## calcium boride(110) surface (Pm-3m), 8.8 Å film
DFT (PBEsol) results
work function: 5.1 eV
measured: CaB6 (Pm-3m): work function = 2.86 eV (thermionic emission)